Computed values

| crystal | method | remark | 0 K thermochemical threshold energy [eV] |
|---|---|---|---|
| reaction HfCl3(OSiH3)(g) + e⁻ → HfCl3⁻(g) + SiH3O(g) | B2GP-PLYP-D3(BJ)//ωB97X-D3(BJ) | not checked against measurements | 4.92 |